First-principles data

DFT (r2SCAN) predicts that orthorhombic NiGe (space group No. 62) (structure type MnP, b < a < c, shear plane (010), shear direction [100], all other σ<sub>ij</sub> = 0) has a shortest Ni–Ge bond length at peak stress among bonds present in the unstrained crystal of 2.32 Å, a maximum Ni–Ge bond length at peak stress (bonds as defined in the unstrained crystal) of 2.79 Å, a shortest Ni–Ni bond length at peak stress among bonds present in the unstrained crystal of 2.7 Å and a length of the longest original Ni–Ni bond at the stress maximum of 2.92 Å.